{"formula": "Pb3Bi2S6 (lead bismuth sulfide)", "sg": "R-3m", "xc": "LDA", "remark": "without LO-TO splitting", "highest phonon wavenumber at q = 0 (without LO–TO splitting) [cm⁻¹]": 251}
{"formula": "calcium peroxide (CaO2)", "sg": "C2/c", "xc": "r²SCAN", "remark": "without LO-TO splitting", "highest phonon wavenumber at q = 0 (without LO–TO splitting) [cm⁻¹]": 892}
{"formula": "As4 Ga5 Sb1", "sg": "Imm2", "case": "lattice fixed to that of Al5As4Sb", "xc": "GFN1-xTB (tight binding)", "remark": "without LO-TO splitting", "highest phonon wavenumber at q = 0 (without LO–TO splitting) [cm⁻¹]": 289}
{"formula": "FeGaPb", "sg": "F-43m", "xc": "HSEsol", "remark": "not the ground state; without LO-TO splitting", "highest phonon wavenumber at q = 0 (without LO–TO splitting) [cm⁻¹]": 195}
{"formula": "InAl3P3As", "sg": "Pmm2", "case": "at 4.5 GPa", "xc": "PBEsol", "remark": "without LO-TO splitting", "highest phonon wavenumber at q = 0 (without LO–TO splitting) [cm⁻¹]": 461}
{"formula": "W3NbC4 (tungsten niobium carbide)", "sg": "Cmm2", "xc": "PBEsol", "remark": "without LO-TO splitting", "highest phonon wavenumber at q = 0 (without LO–TO splitting) [cm⁻¹]": 674}
{"formula": "Ti2Se (titanium selenide)", "sg": "P6_3/mmc", "xc": "rev-vdW-DF2", "remark": "without LO-TO splitting", "highest phonon wavenumber at q = 0 (without LO–TO splitting) [cm⁻¹]": 333}
{"formula": "intermetallic BaAu2Ga", "sg": "R-3m", "xc": "HSE06", "remark": "without LO-TO splitting", "highest phonon wavenumber at q = 0 (without LO–TO splitting) [cm⁻¹]": 153}